Simulation summary

LDA run on Cd2Mn2SeTe3 (P3m1, trigonal) finished: net moment = 1.25 μB per atom
rVV10 run on ClITeZr (R3m, rhombohedral) (remark: without LO-TO splitting) finished: top optical phonon = 319 cm⁻¹
HSE06 run on B3N4Sc (P-43m, cubic), P-43m order finished: median energy of the optical transitions = 10.42 eV
r²SCAN+D3(BJ) run on Ca2PbI6 (P-31m) finished: mean electron mass = 0.91 electron masses
MACE-MPA-0 (machine-learned potential) run on Cu4Ga3Sn3 (P3m1) finished: bulk modulus = 64 GPa
rMS-RPBEl run on Cu7Au2 (P-31m) finished: density of states within about 0.2 eV of the Fermi level = 0.279 states/eV per atom
r2SCAN run on Co3MoRuTi (R3m, rhombohedral) finished: density = 9.257 g/cm³, mean distance to the nearest neighbour = 2.475 Å, lattice constant a = 4.690 Å, lattice constant c = 11.91 Å, mean distance from the Ti site to its 16 nearest neighbours = 2.816 Å
HSE06 run on ordered In0.4Ga0.6P (Imm2, orthorhombic), +0.8% biaxial strain in the (100) plane finished: mean electron mass = 0.11 electron masses
HSE06 run on Hg6S2SeTe3 (Pmmm, orthorhombic) finished: computed band gap = 0.00 eV
r2SCAN run on MnPd2 (Cmcm, orthorhombic) (remark: not the ground state; without LO-TO splitting) finished: top optical phonon = 223 cm⁻¹
PBEsol run on InO4W (P-3m1, trigonal), -3% biaxial strain in the (10-10) plane finished: mean electron mass = 1.95 electron masses
HSEsol run on AlIrO4 (Pmmm, orthorhombic), Pmmm order with 0% unlike pairs finished: computed band gap = 0.00 eV
HSE06+D3 run on AsS2Sb2 (C2/m, monoclinic), +1.5% biaxial strain in the (100) plane finished: lattice constant a = 10.80 Å, lattice constant b = 3.991 Å, lattice constant c = 12.65 Å, density = 5.174 g/cm³, mean distance to the nearest neighbour = 2.448 Å, shortest distance from As to its first shell of neighbours = 2.427 Å [experimental value: unstrained AsS2Sb2 (paakkonenite, C2/m): density = 5.21 g/cm³]
PBEsol run on Fe5Mn3 (I4/mmm, tetragonal) finished: volume = 10.7 Å³ per atom
HSE06 run on LiRhTaTl (F-43m, cubic) finished: energy of formation = -0.25 eV per atom
HSE06 run on MoCu3S4 (Imm2) (remark: doubtful) finished: computed band gap = 0.23 eV
GW (G₀W₀@r²SCAN) run on Ca5MgSTe5 (Cm, monoclinic), +0.75% biaxial strain in the (100) plane finished: computed smallest direct gap = 3.574 eV
PBEsol run on CrTe2 (C2/m), spins up-up-down finished: density of states within about 0.4 eV of the Fermi level = 0.591 states/eV per atom, spin polarisation near the Fermi level = 16.59 %, largest spin moment on one atom = 2.618 μB
SevenNet-l3i5 (machine-learned potential) run on F4LiNa2 (Fd-3m, cubic) finished: energy of formation = -2.37 eV per atom
MACE-MPA-0 (machine-learned potential) run on Sc4In3Ge (Pmm2) finished: bulk modulus = 64 GPa
PET-OMat-S (machine-learned potential) run on MnNiSn (F-43m, cubic) (remark: without LO-TO splitting) finished: top optical phonon = 222 cm⁻¹
r²SCAN+SOC run on Cu2IrMo4Rh (P4/mmm, tetragonal) finished: density of states within about 0.2 eV of the Fermi level = 1.007 states/eV per atom
r2SCAN run on Cu2HgS2SnTe2 (Fmm2, orthorhombic) finished: computed band gap = 0.00 eV
PBEsol+DMFT run on NiIr2Cu3 (Pmmm) finished: largest lasting moment of a d shell in the paramagnet = 0.137 μB, largest instantaneous moment of a d shell = 1.060 μB, mass enhancement of the quasiparticles = 1.110